Simulation summary

PBE predicts that RuZr2N3 (P-3m1, No. 164) has a N(E) within ~0.2 eV of EF of 0.346 states/eV per atom.

PBEsol predicts that Mo4Re (C2/m, No. 12) (-1% biaxial strain in the (001) plane) (remark: doubtful) has a strain energy per atom of 4.583 meV/atom.

PBE+D3(BJ) gives W3MoS8 (Pmm2) (-1.5% biaxial strain in the (010) plane) a distance from W to its farthest first-shell neighbor of 2.398 Å and an ε⊥ (normal to the (010) plane) of 0.508 %.

r2SCAN gives SnSi7C8 (Pm) (+2.25% shear strain between [010] and [001]) a strain energy per atom of 2.585 meV/atom and a shear stress component of 3.350 GPa.